harmonic transition-state theory on rev-vdW-DF2 gives the reaction AlH2(N(CH3)3)* → AlH(N(CH3)3)* + H* on W(110) (remark: this method missed its lab check on barriers) a log₁₀ of the forward rate constant kf (s⁻¹) at 200 °C of 12.5, a log₁₀ of the forward rate constant kf (s⁻¹) at 300 °C of 12.7, a log₁₀ of the forward rate constant kf (s⁻¹) at 400 °C of 12.8 and a log10(k_rev/s⁻¹) at 300 °C, per site at unit coverages of 10.8. LAK on r²SCAN geometries gives an O atom (bonded to 3 In and 1 Zn at 1.98 to 2.24 Å) in amorphous indium gallium zinc oxide with an atomic ratio of In:Ga:Zn = 3:1:2 (quenched, defect-free, sample ID 2) (remark: such values missed their lab check; a learned potential made the glass) a ¹⁷O quadrupole coupling C_Q (eQV_zz/h) of 2.22 MHz. scalar-relativistic Hartree-Fock gives a free pair of neutral arsenic and krypton atoms (lowest electronic state found, unrestricted calculation) (remark: unlike r2SCAN's) a net number of unpaired electrons at 0.7 Å of 3 and a net number of unpaired electrons at 2.4 Å of 3. harmonic transition-state theory on optB88-vdW//rev-vdW-DF2 predicts that the reaction Al(C2H5)3* + CuCl* → Al(C2H5)3Cl* + Cu* on Al-terminated θ-CuAl2(001) (remark: the same calculation in rev-vdW-DF2 missed its lab check on barriers; the surface itself rearranges; further bonds break past the saddle) has a log10(k_rev/s⁻¹) at 300 °C, per site at unit coverages of 7.5. ωB97M-V//ωB97X-D3(BJ) predicts that gaseous CHI3 (name: triiodomethane) has an I 5p character of the excess-electron orbital in the relaxed anion of 56 %, a C 2p character of the excess-electron orbital in the relaxed anion of 26 %, a C 2s character of the excess-electron orbital in the relaxed anion of 13 % and a root-mean-square radius of the excess electron's orbital at the optimized anion geometry of 2.4 angstrom. ωB97M-V//ωB97X-D3(BJ) predicts that removal of one neutral oxygen atom from gaseous WO(NH₂)⁻ to leave W(NH₂)⁻ (remark: not checked against measurements; a ground state's spin is unsure) has an energy change on dissociation at 0 K of 8.00 eV. HSE06 on r²SCAN geometries predicts that an O atom (bonded to 1 In, 1 Ga and 1 Zn; 3.27 Å from the defect) at an O vacancy holding one H (charge -1; as H on metal; the missing O was bonded to 1 Ga and 3 Zn; nearest metals Ga at 1.7 Å, Zn at 1.8 Å, Zn at 2.1 Å, Ga at 3.7 Å and In at 3.7 Å) in amorphous InGaZnO4 of low density (4.75 g/cm³) (remark: such values missed their lab check; a learned potential made the glass; it may ionize in a larger cell; metals trap two of the electrons, and in HSE06 such forms are almost never as stable as charge +1) has a ¹⁷O quadrupole coupling C_Q (eQV_zz/h) of -3.40 MHz. PBE0-D3(BJ)/SMD//B3LYP-D4 predicts that aqueous Si–F bond breaking by H2O with HF as promoter in SiH₂(SiH₃)–F (cluster model for Si following halogen-based etching) (associative pathway, 3 additional explicit waters, etchant concentration 1 mol/L) (remark: this method missed its lab check; the change with temperature is unreliable) has a log10 of the Eyring rate constant per bond (s⁻¹) at 80 °C and 1 M etchant of 2.7. r²SCAN+rVV10 predicts that the surface formed by adsorbing HF on bare MgO(100) at an areal density of 0.7 nm⁻² (surface area of 1.41 nm² per cell) has a broken back-bond count per simulation cell of 0.0. ωB97X-D3(BJ) predicts that the transition state of the gas-phase protolysis Pt(CH3)2(cod) + CH3OH → Pt(CH3O)(CH3)(cod) + CH4 (singlet path; cod: 1,5-cyclooctadiene) has a length of the forming H–C bond of 1.39 angstrom and a Mayer bond order of the incipient H···C bond of 0.48. r²SCAN gives Hf₀.₅Zr₀.₅O₂ (polar orthorhombic Pca2₁) doped with La on 6.25% of the cation sublattice and charge-balanced by vacancies on 1.56% of O sites (epitaxially strained to the (111) plane of the polar phase at -1% biaxial strain, in its own lowest-energy orientation, single Hf₁₅Zr₁₅La₂O₆₃ SQS) (remark: not checked against measurements) a smallest pseudocubic lattice constant of 5.063 angstrom, a median of the three pseudocubic lattice parameters of 5.117 angstrom and a pseudocubic long-axis length of 5.271 angstrom. HSE gives HfO₂ in the tetragonal P42/nmc phase with 3.12% aluminum and 3.12% tantalum substitution on the cation sublattice (fully relaxed Hf₃₀AlTaO₆₄ supercell, one special quasi-random structure) (remark: not checked against measurements; the tetragonal cell is distorted, and is tetragonal only on average; the cell is held, and may deform if free) a direction-averaged optical permittivity of 4.35. harmonic transition-state theory on RPBE//rev-vdW-DF2 predicts that the reaction CH3* → CH2* + H* on Al/Sc-terminated Al3Sc(111) has a log₁₀ of the forward rate constant kf (s⁻¹) at 200 °C of 2.6, a log₁₀ of the forward rate constant kf (s⁻¹) at 300 °C of 4.3, a log₁₀ of the forward rate constant kf (s⁻¹) at 400 °C of 5.6 and a log10(k_rev/s⁻¹) at 300 °C, per site at unit coverages of 2.5. RPBE + Boltzmann transport predicts that LuNi₄B [P6/mmm] (remark: the same calculation in r2SCAN missed its lab check) has a ρph along the a axis at 373 K of 35.2 uOhm cm, a phonon-limited electrical resistivity along c at 373 K of 13.7 uOhm cm and an average electrical resistivity over crystal directions at 373 K, phonon scattering only of 23.1 uOhm cm. ωB97M-V//ωB97X-D3(BJ) gives gaseous SiF2 (name: silicon difluoride) (remark: not checked against measurements) an electron affinity at the fixed neutral geometry of 0.05 eV and an E(neutral) − E(anion) at the anion's equilibrium geometry of 0.34 eV. ωB97M-V/SMD//B3LYP-D4 predicts that the aqueous cleavage of the Ge-Cl bond of Ge(OH)3-Cl by H2O2 (keeping its O-O bond) (3 further explicit waters, etchant at 1 mol/L, associative path) (remark: this method missed its lab check) has a ΔG(separated reactants → reactant complex) at 25 °C of 16.7 kJ/mol, a Gibbs free energy of the first transition state (Ge-O bond formation and H transfer) relative to the separated reactants at 25 °C of 42.9 kJ/mol, a ΔGIM relative to the sum of the isolated reactants (adduct intermediate, T = 25 °C) of 35.5 kJ/mol, a ΔG of TS2 vs. separated reactants (Ge–Cl cleavage, 25 °C) of 51.4 kJ/mol and a ΔG(separated reactants → product complex) at 25 °C of 35.6 kJ/mol. r²SCAN gives wurtzite GaN with Ca on 16.7% of the cation sites and Ge on 16.7% of the cation sites (stress-free, one quasi-random Ga32Ca8Ge8N48 cell) (remark: not checked against measurements) a longitudinal acoustic velocity along c (open circuit) of 7.26 km/s. LDA predicts that LaErO₃ [Pnma] has a static k value (at 0 K) of 34.9. PBE0-D3(BJ)//ωB97X-D3(BJ) predicts that the gas-phase dissociative ionization e⁻ + SnMe2I → SnMe2⁺ + I + 2 e⁻ (remark: not checked against measurements) has a thermodynamic threshold (T = 0 K) of 9.54 eV. rev-vdW-DF2//r²SCAN+rVV10 predicts that a full inhibitor layer of butanoic acid (bound by nPrCOOH + OH* → C4H7O2* + H2O) on OH-terminated amorphous Al₂O₃ (7.2 OH nm⁻²) (supercell area 1.11 nm², surface density 4.5 molecules per nm²) (remark: r2SCAN+rVV10 missed its lab check on layers' densities and losses; one patch of a glass that a learned potential made; the slab has a lower form) has a layer-averaged reaction energy per molecule of -0.49 eV and a re-adsorption reaction energy of the least strongly bound molecule of -0.47 eV. r²SCAN+rVV10 predicts that 3-atom Au nucleus on an Ag(111) substrate (unreacted with the surface) (remark: this method missed its lab check) has an energy of the heaped or upright form less the flat-lying form of 0.88 eV. harmonic transition-state theory on optB88-vdW//rev-vdW-DF2 predicts that the reaction CH3OH* + F* → CH3O* + HF* on Ir(111) precovered with 11.6 F per nm² (1.03 nm² cell) (remark: the same calculation in rev-vdW-DF2 missed its lab check on clean surfaces' barriers; only an estimate, as no saddle converged; may be too fast, as any rise to the separated fragments isn't counted) has a log₁₀(k1/s⁻¹), forward step, per site with θ = 1 for each adsorbed reactant, T = 200 °C of 8.5, a log₁₀(k1/s⁻¹), forward step, per site with θ = 1 for each adsorbed reactant, T = 300 °C of 9.4 and a log₁₀(k1/s⁻¹), forward step, per site with θ = 1 for each adsorbed reactant, T = 400 °C of 9.9. rev-vdW-DF2//r²SCAN+rVV10 gives O adsorbed on clean Ge(100)-p(2×2) with tilted dimers, 18.8 atoms/nm² (surface area of 1.28 nm² per cell) (remark: a rebuilt layer, which a real surface needn't reach; r2SCAN+rVV10 missed its lab check on level shifts) a change in vacuum level on surface modification, aligned to the potential in the slab interior of 1.07 eV. rev-vdW-DF2 on r²SCAN+rVV10 geometries predicts that single Zr atom on free-standing ML 1H-MoS₂ with a pair of nearest-neighbour vacant S columns (remark: the same calculation in r2SCAN+rVV10 missed its lab check) has a relative energy of the permeation transition state (reference: isolated atom) of -4.55 eV and a saddle-point energy for permeation through the sheet, relative to an adatom on the pristine sheet of -1.15 eV. r²SCAN+rVV10 gives the reaction NH3(g) + C2H5* → NH2* + C2H6(g) (exchange with a surface group; the molecule's H atom bonds to the surface group's C atom, and the rest of the molecule stays on the surface) at a surface Ga atom on otherwise clean GaN(112̄0) surface (co-adsorbed H on an adjacent N, slab supercell with 1.14 nm² surface area per side) (remark: not checked against measurements) a surface reaction barrier from the adsorbed reactant, E_act of 1.79 eV, a saddle-point energy relative to the separated reactants of 0.33 eV and an Ea,rev (from adsorbed products) of 1.23 eV. rev-vdW-DF2 predicts that the reaction CHC* → C2* + H* on Si-terminated Mo3Si(110) (remark: this method missed its lab check) has a barrier height from the adsorbed reactant to the transition state of 0.95 eV. r²SCAN with semicore states gives an O atom (bonded to 2 Ga and 1 Zn at 1.81 to 2.07 Å) in amorphous gallium zinc oxide with an atomic Ga:Zn ratio of 2:1 (quenched, defect-free, sample ID 2) (remark: such values missed their lab check; a learned potential made the glass) a ¹⁷O quadrupole coupling C_Q (eQV_zz/h) of 5.36 MHz. r²SCAN gives the complex formed by a phosphorus atom occupying a silicon lattice site and a hydrogen interstitial in beta-Si₃N₄ (charge 0, Cs symmetry, local vibrational mode: the 3rd highest of 3, mostly of atoms other than the defect's H, in a phonon gap) (remark: its lab check passed, but had no case like this) a harmonic wavenumber of 801 cm-1 and an ω_harm (defect H → D) of 796 cm-1. scalar-relativistic PBE0 gives a free pair of neutral rubidium and tungsten atoms (lowest electronic state found, unrestricted calculation) (remark: unlike r2SCAN's) a net number of unpaired electrons at 0.35 Å of 1 and a net number of unpaired electrons at 1.8 Å of 3. r²SCAN predicts that titanium-doped zinc blende Al₀.₆₇Sc₀.₃₃N, 6.25% of cation sites, with vacancy compensation on 2.08% of cation sites (fully relaxed Al₂₈Sc₁₆Ti₃N₄₈ supercell, one special quasi-random structure) (remark: not checked against measurements) has a lattice constant a of 4.560 angstrom. RPBE//rev-vdW-DF2 gives F/IrSi(011), Si-terminated, axes b < a < c (in-plane cell area 1.57 nm²) (remark: not checked against measurements; the surface itself rearranges; may be far too high, as forms that rebuild the surface were set aside) a ΔEf per adsorbate at 7.6 nm^-2 vs. F₂(g), mean of -3.59 eV. r²SCAN predicts that La5RuPb3 [P63/mcm] (r2SCAN structure) has a ⟨vF⟩ of 2.31 ×10⁵ m/s.